{"compound": "Ba2Zr3O8", "space_group": "C2/m, No. 12", "method": "r²SCAN", "Pugh ratio (K/G)": 2.67, "longitudinal speed of sound [km/s]": 5.60, "sound velocity vT (shear mode) [km/s]": 2.80, "vm [km/s]": 3.14, "Debye temperature θD [K]": 366, "κph,min [W m⁻¹ K⁻¹]": 0.96}